Simulation summary

compound, space group, method, result
CaPd3Si2, No. 74, DFT (r2SCAN), elastic stiffness constant C44 51.7 GPa; elastic stiffness constant C55 62.8 GPa; elastic stiffness constant C66 53.1 GPa
lithium tartrate (C4H4Li2O6), No. 9, r2SCAN+rVV10, elastic stiffness constant C11 98.1 GPa; elastic stiffness constant C12 38.0 GPa; elastic stiffness constant C13 19.4 GPa; elastic stiffness constant C22 64.8 GPa; elastic stiffness constant C23 16.0 GPa; elastic stiffness constant C33 34.9 GPa
HfI6Ti, No. 12, r2SCAN+U+rVV10, elastic stiffness constant C11 22.7 GPa; elastic stiffness constant C12 5.4 GPa; elastic stiffness constant C13 3.8 GPa; elastic stiffness constant C22 22.7 GPa; elastic stiffness constant C23 3.4 GPa; elastic stiffness constant C33 46.2 GPa
In3La12Sn, No. 123, DFT (r2SCAN), elastic stiffness constant C11 60.7 GPa; elastic stiffness constant C12 24.8 GPa; elastic stiffness constant C13 25.8 GPa; elastic stiffness constant C33 61.4 GPa; elastic stiffness constant C44 27.3 GPa; elastic stiffness constant C66 27.8 GPa